Computed values

(110) MgF2 surface, reaction Mg(OCH3)* + F* + CH3OH(g) → Mg(OCH3)2* + HF(g) at a top Mg atom (originally bonded to 5 F), cell area 1.58 nm²; HSE06-D3(BJ)//r2SCAN+rVV10 (remark: not checked against measurements; a state may be metastable); reaction energy of the ligand's uptake 0.64 eV
rock-salt MgO, nitrogen–nitrogen complex (N_O–N_O), charge +1, spin 1/2, about D2h symmetry, nucleus: Mg with 5 O at 2.07 to 2.12 Å and 1 N at 2.25 Å, 2.25 Å from the atom with the most spin, mean of 4 alike; PBEsol on HSE06 geometries (remark: this charge is never the stable one; the isotropic part lacks core polarization); isotropic ²⁵Mg hyperfine coupling a -8.97 MHz; axial ²⁵Mg hyperfine coupling b (A∥ = a + 2b) -1.12 MHz
cubic RhAl (space group Pm-3m), vacancy-mediated magnesium diffusion, Al-site substitutional–vacancy pair, vacancy also on the Al site; RPBE on r2SCAN geometries (remark: not checked against measurements); solute-vacancy binding energy (positive if they attract) -0.08 eV
HfZrO4 (space group Pc), Ga on Hf's site next to a vacancy of O, polar orthorhombic phase, Hf and Zr in alternate (001) planes, charge -2, spin 1/2, on the O site with 2 Hf and 1 Zr at a mean 2.11 Å, about C1 symmetry, nucleus: Zr with 7 O at 2.05 to 2.30 Å, with the most spin; PBEsol on HSE06 geometries (remark: hardly checked against measurements for such a metal; the orbital term is left out, and may be large; the isotropic part lacks core polarization); axial ⁹¹Zr hyperfine coupling b (A∥ = a + 2b) -11.8 MHz
isolated slab of 6 cation layers cleaved from bulk rutile SnO2 (P42/mnm) along the (110) plane, 2x1 cell, bare film, Ge-doped at 1 Sn sites, cell area 43 Å², dopants at the surface cation sites; r2SCAN on r2SCAN+rVV10 geometries (remark: not checked against measurements); solution energy (taking up rutile GeO2 and giving off rutile SnO2) 0.371 eV per Ge; change on doping in the vacuum-level step (face near the dopants minus far face) 0.22 eV
metal-insulator-metal stack (amorphous SiO2, W(110) electrodes, O excess of 1.8 atoms/nm²), O atom (bonded to 2 Si at 1.63 Å and 1 La at 2.71 Å; bonded to the added La; 4.5 Å into the amorphous SiO2 from the electrode's outer plane) at La on Si's site (3.0 Å into the amorphous SiO2 from the electrode's outer plane) in a stack; LAK ΔSCF on r2SCAN geometries (remark: atoms' shifts narrowly missed their lab check; one small model of the interface; the stack has a lower, rebuilt form; includes a wider rearrangement of the stack; atoms move off their sites); core-level O 1s binding-energy shift (relative to the same atom without the defect) 0.76 eV
diamond (C), niobium at a substitutional site, spin magnetic moments of 0 and 1 μB in charge states +1 and 0, respectively; HSE06 (remark: such values missed their lab check); emission width at 0 K (electron capture at charge +1) 0.18 eV
H-passivated Si0.5Ge0.5(100)-2×1 surface with one H atom per dimer atom, band of the umbrella of CH3 bonded to N (3 modes per cell) at the reacting site after the step Si-H* + Hf(NEtMe)4 → Si-Hf(NEtMe)3* + HNEtMe, simulation cell of 1.2 nm²; rev-vdW-DF2 (remark: not checked against measurements; one random arrangement of the alloy; the product may have lower forms); infrared intensity (per cell, field normal to the surface) 1.1 km/mol
HfO2 (polar orthorhombic, No. 29) doped with Sr and Mo on 6.25% and 6.25% of the cation sites respectively, 0 GPa, one Hf28Sr2Mo2O64 quasirandom supercell, lowest of the unconstrained ferroelectric switching paths found, 32 formula units; r2SCAN+rVV10 (remark: not checked against measurements; the saddle is unconfirmed); switching barrier 15.4 meV per formula unit
Al2O3 on 4H-SiC(0001), Al atom (bonded to 2 O at 1.77 to 1.94 Å, 1 C at 1.98 Å and 1 Al at 2.62 Å; 1.5 Å from the defect's centre; 1.2 Å into the amorphous Al2O3 from the interface at the C face (000-1) of 4H-SiC) at an O vacancy (charge 0; 1.8 Å into the amorphous Al2O3 from the interface at the C face (000-1) of 4H-SiC) in a stack; HSE06 ΔSCF (remark: atoms' shifts narrowly missed their lab check; one small model of the interface; the frozen core made Al's shifts 12% off in test molecules); core-level Al 2p binding-energy shift (relative to the mean line inside the amorphous Al2O3 without the defect) -1.36 eV
alpha-Al2O3, bismuth replacing aluminum, defects of charge +2 at 1×10²⁰ cm⁻³, no scattering by free electrons or holes, mean over crystal directions; HSE06 (partly with r2SCAN force constants) + T-matrix and Boltzmann transport (remark: the same calculation in r2SCAN missed its lab check on dopants that give free carriers; may not be converged in the phonon mesh); lattice thermal conductivity at 300 K (with only the defect's mass change) 26.2 W/(m K)
clean Ru(0001), band of the skeletal bend at N bonded to two C and two Ru (mixed with the rock of CH3 bonded to N; the higher in wavenumber of 2 such; one mode per cell) at the reacting site before the step SiMe3* → SiMe2* + Me* (earlier: SiMe3(NMe2) dissociates at its bond to NMe2), simulation cell of 1.0 nm²; rev-vdW-DF2 (remark: not checked against measurements); infrared intensity (per cell, field normal to the surface) 0.0 km/mol